HSE predicts that H_i close to the Si(111)–SiO2 boundary (interface 2, 2.5 Å deep in Si, 2 bonded Si neighbours when charged +1, 1 when charged -1) (remark: one site in one model; this method missed its lab check) has an isotropic Si-29 hyperfine coupling of the atom with the most spin (charge state 0) of -97.1 MHz.
HSE gives interstitial H near the interface of HfO2/SiO2 on Si(110) (1.7 Å into the amorphous SiO2 from interface 4, the lower (110) face of Si against SiO2, bonded to 1 O at charge +1, bonded to 2 Hf at charge -1) (remark: one site in one model; the H stays a proton, with its electrons on the stack's own atoms; a charge may be bound only by the small cell; this method missed its lab check) an isotropic Si-29 hyperfine coupling of the atom with the most spin (charge state 0) of -254.6 MHz.
HSE gives a Si vacancy near the interface of HfO2/SiO2 on Si0.75Ge0.25(001) strained to Si (7.3 Å into the Si0.75Ge0.25 from interface 1, the upper (001) face of Si0.75Ge0.25 against SiO2, at a site bonded to 2 Ge + 2 Si) (remark: one site in one model; this method missed its lab check) an isotropic Si-29 hyperfine coupling of the atom with the most spin (charge state -1) of -421.0 MHz.
HSE gives an O vacancy near the interface of amorphous SiO2 on amorphous InGaZnO4 (0.8 Å into the amorphous InGaZnO4 from interface 1, at a site bonded to 1 Ga + 1 In + 1 Si) (remark: one site in one model; this method missed its lab check) an isotropic Si-29 hyperfine coupling of the atom with the most spin (charge state +1) of -808.3 MHz.
HSE gives missing O atom near the interface of amorphous Al2O3 with amorphous SiO2 (d = 0.5 Å from interface 1 into a-SiO2, first shell 1 Al / 1 Si) (remark: one site in one model; this method missed its lab check) an isotropic Si-29 hyperfine coupling of the atom with the most spin (charge state +1) of -694.5 MHz.
HSE gives oxygen vacancy near the interface of (1-100)-oriented GaN with SiO2 (within a-SiO2, 5.4 Å beyond interface 2, first shell of 2 Si) (remark: one site in one model; this method missed its lab check) an isotropic Si-29 hyperfine coupling of the atom with the most spin (charge state +1) of -327.1 MHz.
HSE gives H_i close to the Si(001)–Al2O3 boundary (0.2 Å into the Si from interface 2, the lower (001) face of Si against Al2O3, bonded to 1 O at charge +1, bonded to 1 Si at charge -1) (remark: one site in one model; this method missed its lab check) an isotropic Si-29 hyperfine coupling of the atom with the most spin (charge state 0) of -188.2 MHz.
HSE gives an O vacancy near the interface of SiO2 on Si0.5Ge0.5(001) strained to Si (2.1 Å into the amorphous SiO2 from interface 2, at a site bonded to 2 Si) (remark: one site in one model; the defect moves or rebonds away from this site; this method missed its lab check) an isotropic Si-29 hyperfine coupling of the atom with the most spin (charge state +1) of -1193.7 MHz.
HSE gives Si_C near the 4H-SiC(11-20)/SiO2 interface (interface 2, 3.7 Å deep in SiC (4H polytype), site with Si coordination number 4) (remark: one site in one model; its depth differs with its charge; this method missed its lab check) an isotropic Si-29 hyperfine coupling of the atom with the most spin (charge state +3) of -104.8 MHz.
HSE predicts that a near-interfacial V_Si center in a Si4O5N2-on-Si(001) stack (8.9 Å into the Si from interface 2, at a site bonded to 4 Si) (remark: one site in one model; this method missed its lab check) has an isotropic Si-29 hyperfine coupling of the atom with the most spin (charge state +1) of -220.2 MHz.
HSE predicts that a Si vacancy near the pseudomorphic Si0.75Ge0.25/Si(001) interface (2.0 Å into the Si from interface 1, at a site bonded to 4 Si) (remark: one site in one model; this method missed its lab check) has an isotropic Si-29 hyperfine coupling of the atom with the most spin (charge state -1) of -366.5 MHz.